Simulation summary

ωB97M-V//ωB97X-D3(BJ) gives the gas-phase dissociation SnMe(NH2)2⁻ → Sn(NH2)2⁻ + CH3 (remark: not checked against measurements) a ΔE of dissociation at 0 K of 2.60 eV.

ωB97M-V//ωB97X-D3(BJ) gives the dissociation of gas-phase NH⁺ into N⁺ and H (remark: not checked against measurements; a ground state's spin is unsure) a ΔE of dissociation at 0 K of 4.54 eV.